Calculations on the interstitial O$_2$ molecule in InGaZnO$_4$ (amorphous, low density, 4.75 g/cm³) (at a site beside a void where it rests at charge 0 as a triplet O2 molecule, with O bonded to no metal, and O bonded to no metal, Fermi level at the conduction band minimum, against O2 gas) with r²SCAN (remark: a learned potential made the glass; not checked against measurements, and a related check on crystals missed; without dispersion; one site in one model; in a larger cell the conduction band may take its electrons) yield a formation energy of the defect in the -1 charge state of -0.58 eV.